Computed values

clean bixbyite In2O3(111) surface, C atom (in C5H7O2; bonded to O and 2 C; one of 2 alike) of reacted acetylacetone (enol) (split into C5H7O2 (on In) and H (on O)), coverage 0.56 per nm² / PBEsol ΔSCF on r2SCAN+rVV10 geometries (remark: not checked against measurements; other products may be lower; less sure, as electrons probably drifted into a level that the hole pulls down) / C 1s core-level shift relative to C bonded to O and 2 C in gas-phase Hacac (heavy-atom neighbors at 1.31, 1.38 and 1.49 Å) -0.74 eV
(-111)-oriented monoclinic HfO2 after surface hydroxylation (2.3 × 10¹⁴ terminal and 2.3 × 10¹⁴ bridging OH groups/cm²), C atom (bonded to H, N and 2 C; one of 2 alike) of intact adsorbed SiH3(NiPr2), coverage 0.76 per nm² / r2SCAN ΔSCF on r2SCAN+rVV10 geometries (remark: not checked against measurements) / core-level C 1s binding-energy shift (relative to C bonded to H, N and 2 C in gaseous SiH3(NiPr2)) -0.85 eV / initial-state part of the C 1s shift (relative to C bonded to H, N and 2 C in gaseous SiH3(NiPr2)) 0.14 eV / final-state (screening) part of the C 1s shift (relative to C bonded to H, N and 2 C in gaseous SiH3(NiPr2)) -0.99 eV
hydroxylated α-Al2O3(0001) surface with 15.3 bridging OH groups per nm², C atom (bonded to 3 H and C; one of 8 alike) of intact adsorbed Hf(OiPr)4, coverage 0.73 per nm² / HSE06 ΔSCF on r2SCAN+rVV10 geometries (remark: not checked against measurements) / core-level C 1s binding-energy shift (relative to C bonded to 3 H and C in gaseous Hf(OiPr)4) -0.85 eV
amorphous SiO2 surface with OH at an areal density of 4.1 nm⁻², C atom (in a molecule with no bond to the surface; bonded to 3 H and C; 0.7 Å below the adsorbate-free surface's top heavy atom; one of 2 alike) of intact adsorbed (3-aminopropyl)triethoxysilane, coverage 0.69 per nm² / PBEsol ΔSCF on r2SCAN+rVV10 geometries (remark: not checked against measurements; one small patch, and a learned potential made the glass; the surface is metastable, as it has a lower form) / core-level C 1s binding-energy shift (relative to C bonded to 3 H and C in gaseous APTES) -0.10 eV
bare, unpassivated (110) GaAs, C atom (bonded to 3 H and Si; one of 3 alike) of intact adsorbed SiMe3(NMe2), coverage 0.74 per nm² / HSE06 ΔSCF on r2SCAN+rVV10 geometries (remark: not checked against measurements) / C 1s binding energy shift vs. C bound to 3 H and Si in gas-phase DMATMS -0.14 eV
pristine Ru(0001), C atom (bonded to H and 2 C, and to 2 Ru of the surface; one of 3 alike) of intact adsorbed Mo(C6H6)2, coverage 0.99 per nm² / r2SCAN ΔSCF on r2SCAN+rVV10 geometries (remark: not checked against measurements; partly dissociated, with a bond stretched by over 18%; at best metastable, as a reacted form is lower) / core-level C 1s binding-energy shift (relative to C bonded to H, 2 C and Mo in gaseous Mo(C6H6)2, after adding the adsorbate-free surface's work function) -0.09 eV / initial-state part of the C 1s shift (relative to C bonded to H, 2 C and Mo in gaseous Mo(C6H6)2, after adding the adsorbate-free surface's work function) 2.41 eV / final-state (screening) part of the C 1s shift (relative to C bonded to H, 2 C and Mo in gaseous Mo(C6H6)2, after adding the adsorbate-free surface's work function) -2.50 eV
bare amorphous InGaZnO4, C atom (bonded to H, 2 C and Ru; one of 10 alike) of intact adsorbed RuCp2, coverage 0.86 per nm² / PBEsol ΔSCF on r2SCAN+rVV10 geometries (remark: not checked against measurements; one small patch, and a learned potential made the glass; a bond of the surface opens) / core-level C 1s binding-energy shift (relative to C bonded to H, 2 C and Ru in gaseous RuCp2) 1.07 eV
pristine CoSi2(111) terminated by a complete Si–Co–Si triple layer, C atom (in CH3Zn; bonded to 3 H and Zn) of reacted ZnMe2 (split into CH3Zn (on Co) and CH3 (on Si)), coverage 0.91 per nm² / PBEsol ΔSCF on r2SCAN+rVV10 geometries (remark: not checked against measurements; other products may be lower) / core-level C 1s binding-energy shift (relative to C bonded to 3 H and Zn in gaseous ZnMe2, after adding the adsorbate-free surface's work function) -1.38 eV